{"compound": "Pb2TiVO6", "space_group": "I4mm", "method": "r²SCAN", "ρ [g/cc]": 7.52, "E_compound − E_competing phases [meV/atom]": 14, "cohesive energy (E_coh) [eV atom⁻¹]": 5.54}
{"compound": "Sb2Sr4Te", "space_group": "I-42d, no. 122", "method": "r2SCAN+rVV10", "ρ [g/cc]": 4.87, "cohesive energy (E_coh) [eV atom⁻¹]": 3.78}
{"compound": "As4BrPrSr2Y2", "space_group": "R-3m, no. 166", "method": "r2SCAN+rVV10", "ρ [g/cc]": 5.18}
{"compound": "Hf7Zr8GeO32", "space_group": "P-42m", "system": "no spin", "method": "HSE", "ρ [g/cc]": 8.05}